{"compound": "LaTiPd2Zn", "space_group": "I-4m2", "method": "OFR2", "E_f [eV/atom]": -0.55}
{"compound": "ZnCdSi₂Sb₂P₂", "space_group": "C2, #5", "method": "r2SCAN+SOC", "E_f [eV/atom]": -0.10}
{"compound": "CuNi₅", "space_group": "P4/mmm, #123", "method": "DFT-HSE06", "E_f [eV/atom]": 0.01}
{"compound": "WSc₂B₆", "space_group": "P6/mmm, #191", "method": "DFT-PBEsol", "E_f [eV/atom]": -0.84}
{"compound": "K4Na2Li2TeSe3", "space_group": "Fmm2", "method": "DFT-r2SCAN", "E_f [eV/atom]": -1.30}
{"compound": "ReSSe", "space_group": "C2/m, #12", "method": "DFT (LDA)", "remark": "doubtful: it includes the strain energy of another functional's geometry", "E_f [eV/atom]": -0.23}
{"compound": "SbAlO3", "space_group": "R3m", "method": "r2SCAN+D3(BJ)", "E_f [eV/atom]": -2.28}
{"compound": "WTa₂B₆", "space_group": "R-3m, #166", "method": "AM05", "E_f [eV/atom]": -0.58}
{"compound": "Mg2PN3", "space_group": "Cmc21", "method": "WC", "remark": "doubtful: it includes the strain energy of another functional's geometry", "E_f [eV/atom]": -1.02}
{"compound": "GaAl2BP4", "space_group": "Pm", "method": "r2SCAN+SOC", "E_f [eV/atom]": -0.48}
{"compound": "Sn3As2S6", "space_group": "P-3", "method": "TM", "E_f [eV/atom]": -0.33}
{"compound": "AgIn", "space_group": "P6₃/mmc, #194", "method": "DFT-HSE06", "E_f [eV/atom]": 0.03}